Simulation summary

At the optB88-vdW//rev-vdW-DF2 level, NH₃(ad) → NH₂(ad) + H(ad) on Cp/Mo(110) (Cp precoverage 1.7 × 10¹⁴ cm⁻²) (1.75 nm² cell) (remark: the same calculation in rev-vdW-DF2 missed its lab check on clean surfaces' barriers) shows an activation barrier from the adsorbed reactant of 0.80 eV and a reverse activation barrier from the separately adsorbed products of 1.71 eV.